formula  symmetry  case  theory  remark  calculated bandgap energy [eV]
BiAs$_3$Se$_6$  No. 11  (010) surface plane, d$_{slab}$ = 7.7 Å  HSE06  -  1.2
TiSnTaS6  Cm  sheet, 1 layer  BEEF-vdW  -  0.0
AgBO$_2$  No. 15  (001) surface plane, d$_{slab}$ = 9.5 Å  HSE12  -  4.0
LiCNS  No. 62  -  HSE06  -  4.8
Fe4GaSn2Ge  I4mm  -  BEEF-vdW  -  0.0
MgYbGa$_4$  No. 187  (11-20) surface plane, d$_{slab}$ = 8.7 Å  HSE12s  -  0.0
Cs$_2$SnBrI$_3$  No. 71  (100) surface plane, d$_{slab}$ = 14.4 Å  HSE06  -  1.8
Ir$_3$Ni$_7$  No. 12  (100) surface plane, d$_{slab}$ = 12.6 Å  r²SCAN  -  0.0
TiWN$_2$  No. 156  -  HSEsol  -  0.0
Mg$_2$ZnCdS$_4$  No. 8  -  GGA-PBEsol  -  2.2
Ga$_3$AlP$_2$Sb$_2$  No. 160  (11-20) surface plane, d$_{slab}$ = 8.2 Å  GGA-PBEsol  -  0.8
TiSnS$_4$  No. 14  (001) surface plane, d$_{slab}$ = 9.1 Å  HSE06  -  0.9
TaTi$_2$Sn$_2$Se$_{10}$  No. 12  -  HSE06+D3(BJ)  -  0.0
CaAg$_3$Ga$_3$  No. 11  (010) surface plane, d$_{slab}$ = 4.4 Å  HSE12s  -  0.0
Sc2Ni6Si  -  (0001) film, about 11 Å thick (on the ordered crystal's own axes)  GGA-PBEsol  -  0.0
RbCrVCl$_6$  -  (11-20)-oriented film, approximately 9 Å thick, with I on the outermost Cl sites  HSE06  -  0.9
Hf$_2$ZrIn$_3$  -  (010)-oriented film, film thickness ca. 13 Å, Miller indices {110} in the underlying tetragonal lattice, Sn substitution at the outermost In positions  HSE06  -  0.0
MgZn$_2$S$_3$  No. 44  (010) surface plane, d$_{slab}$ = 17.4 Å  sX-LDA  -  3.4
BaEu$_2$Cu$_6$Al$_3$  No. 12  -  HISS  -  0.0
CdHg2STe2  Imm2  -  HISS+SOC  -  0.4
Ta$_3$Se$_{12}$I  No. 128  -  MVS  doubtful: the cell's symmetry or starting geometry may have kept it from a lower structure  0.3
Hf2Co3Ge  P63/mmc  (10-10) surface, 4.3 Å film  HSE06  -  0.0
In$_3$AlAs$_2$Sb$_2$  No. 156  (11-20) surface plane, d$_{slab}$ = 4.4 Å  GGA-PBEsol  -  1.6
Y$_3$Ni$_2$Zn  No. 123  (101) surface plane, d$_{slab}$ = 12.9 Å  GGA-PBEsol  -  0.0
V$_5$Se$_2$S$_2$  No. 12  (001) surface plane, d$_{slab}$ = 12.9 Å  r²SCAN+D3(BJ)  -  0.0
MgLaY  I4mm  (100) surface, 5.6 Å film  HSEsol  -  0.0
Hf$_9$Ta$_2$NbO$_3$  No. 164  -  AM05  -  0.0
PdTeI  No. 131  (001) surface plane, d$_{slab}$ = 5.6 Å  LDA  -  0.0
Sc4RhInGa2  R-3m  -  GGA-PBEsol  -  0.0
Ba$_2$Ca$_2$SbBiS  No. 107  (100) surface plane, d$_{slab}$ = 10.4 Å  HSEsol  -  1.3
Ti$_2$WAl  No. 123  (110) surface plane, d$_{slab}$ = 9.1 Å  LDA  -  0.0
Ta$_2$Mn  No. 139  (001) surface plane, d$_{slab}$ = 9.7 Å  HSE03  -  0.0